DFT results

Q: What does optB88-vdW//rev-vdW-DF2 give for CH adsorbed on Si-terminated IrSi(011) (axes b < a < c) carrying 7.6 preadsorbed Si per nm² (cell cross-section 1.57 nm^2) (remark: the same calculation in rev-vdW-DF2 missed its lab check on clean surfaces)?
A: The formation energy relative to CH4(g) and H2(g) is -0.14 eV and the ΔΔE_ads vs. clean surface (positive = weaker binding) is -2.03 eV.

Q: What does r2SCAN+rVV10 give for the etch step (*Si)2SiI2 + I(g) → (*Si)SiI3 + *Si• (I• breaking the Si-Si back bond; once the site has reacted with 1 HI) on Si(111):H with one H per top Si (1.15 nm^2 surface supercell) (remark: this method missed its lab check on barriers; a barrierless path may exist; a lower path may exist; its electronic state is in doubt; semilocal DFT tends to lower or remove radicals' barriers; the path was followed in a higher electronic state)?
A: The E_a from the adsorbed state is 0.73 eV and the energy barrier for the back reaction is 0.50 eV.

Task: estimate the r2SCAN-D4//ωB97X-D3(BJ) result for the gas-phase dissociation RuH(iPr-amd)(CO)2 → RuH(iPr-amd)(CO) + CO (iPr-amd: N,N'-diisopropylacetamidinato) (remark: not checked against measurements).
Answer: BDE(0 K) 2.56 eV

Task: estimate the harmonic transition-state theory on RPBE//rev-vdW-DF2 result for the elementary step NiCl2* → NiCl* + Cl* on NiAl(110) (Al/Ni termination, H precoverage 12.8 nm⁻²) (cell cross-section 0.94 nm^2) (remark: the barrier may be too high, as the path starts above the reactants' lowest state; the saddle has no imaginary mode on a rigid slab; the layer rearranges into a higher form than its reference, and a lower one may exist).
Answer: log10 of the reverse rate coefficient in s⁻¹ per surface site at 300 °C, for unit coverages of the reacting species 8.0 and log10 γ (reaction probability per gas-phase collision with the surface, no blocking by the layer, 300 °C) 0.0